DFT results

We ran HSE06 on r2SCAN geometries on an O atom (bonded to 1 In, 1 Ga and 1 Zn; 3.79 Å from the defect) at interstitial H (charge +1; as a hydroxyl; nearest metals Ga at 2.4 Å, Zn at 2.5 Å, Ga at 2.7 Å, Ga at 3.4 Å and Zn at 3.5 Å) in low-density amorphous InGaZnO₄ (5.24 g/cm³) (remark: such values missed their lab check; a learned potential made the glass) and found that its oxygen-17 quadrupolar coupling C_Q is 5.97 MHz.

When an O atom (bonded to 2 Ga and 1 Zn; 3.19 Å from the defect) at an O vacancy (charge 0; the missing O was bonded to 1 In, 1 Ga and 2 Zn; nearest metals Zn at 1.6 Å, Zn at 1.7 Å, In at 2.1 Å, Ga at 2.9 Å and Ga at 3.7 Å) in non-crystalline In–Ga–Zn oxide with [In]:[Ga]:[Zn] = 1:1:2 is calculated with DFT-r2SCAN (remark: such values missed their lab check; a learned potential made the glass; includes a lasting rearrangement of the glass), the oxygen-17 quadrupolar coupling C_Q is 5.85 MHz and the asymmetry parameter η of the electric field gradient tensor is 0.68.

We ran LAK on r2SCAN geometries on an O atom (bonded to 1 In and 3 Zn at 1.96 to 2.23 Å) (the higher in coupling of 2 such) in amorphous In-Zn-O with In:Zn = 1:5 (melt-quench model no. 2, without defects) (remark: such values missed their lab check; a learned potential made the glass) and found that its oxygen-17 quadrupolar coupling C_Q is -2.87 MHz.

When an O atom (neighbours Ga at 1.88 Å (which has 4 O), In at 2.10 Å (4 O), In at 2.12 Å (5 O); 2.56 Å from the defect) at an O vacancy (charge +2; the missing O was bonded to 3 In; nearest metals In at 2.6 Å, In at 2.6 Å, In at 2.7 Å, In at 3.1 Å and In at 3.5 Å) in amorphous In-Ga-Zn oxide (In:Ga:Zn = 3:1:1) is calculated with HSE06 on r2SCAN geometries (remark: such values missed their lab check; a learned potential made the glass), the oxygen-17 quadrupolar coupling C_Q is 5.86 MHz and the asymmetry parameter η of the electric field gradient tensor is 0.26.

We ran HSE06 on r2SCAN geometries on an O atom (bonded to 3 Ga at 1.84 to 1.96 Å) (the higher in coupling of 2 such) in amorphous Ga-Zn-O with Ga:Zn = 5:1 (melt-quench model no. 2, without defects) (remark: such values missed their lab check; a learned potential made the glass) and found that its oxygen-17 quadrupolar coupling C_Q is 5.36 MHz.

We ran DFT-r2SCAN on an O atom (bonded to 3 Ga; 2.23 Å from the defect) at an O vacancy (charge +2; the missing O was bonded to 3 Ga; nearest metals Ga at 2.2 Å, Ga at 2.3 Å, Ga at 2.7 Å, Ga at 3.3 Å and Ga at 3.8 Å) in amorphous Ga₂O₃ (remark: such values missed their lab check; a learned potential made the glass) and found that its oxygen-17 quadrupolar coupling C_Q is 6.99 MHz and its asymmetry parameter η of the electric field gradient tensor is 0.34.

When an O atom (bonded to 3 In and 1 Zn; to 2 In and 1 Zn without the defect; 2.45 Å from the defect) at interstitial H (charge -1; as H on metal; nearest metals In at 1.9 Å, In at 2.0 Å, Zn at 3.1 Å, Zn at 3.2 Å and In at 3.3 Å) in non-crystalline In–Ga–Zn oxide with [In]:[Ga]:[Zn] = 2:1:2 is calculated with LAK on r2SCAN geometries (remark: such values missed their lab check; a learned potential made the glass; the structure isn't a minimum in HSE06; usually not the lowest form at this charge), the oxygen-17 quadrupolar coupling C_Q is 2.31 MHz.

When an O atom (bonded to 2 In and 1 Ga at 1.82 to 2.22 Å) in amorphous In-Ga-O with In:Ga = 1:1 (melt-quench model no. 2, without defects) is calculated with DFT-r2SCAN (remark: such values missed their lab check; a learned potential made the glass), the oxygen-17 quadrupolar coupling C_Q is 4.89 MHz and the asymmetry parameter η of the electric field gradient tensor is 0.48.